First-principles data

compound  functional  remark  standard Gibbs energy change at 25 °C [kJ/mol]
aqueous conversion of [RuF2(H2O)4]²⁺ (octahedral, triplet) to [RuF2(H2O)4]²⁺ (octahedral, singlet)  LC-ωPBE-D3(BJ)/SMD//B3LYP-D4 with no outer waters  not checked against measurements  106.1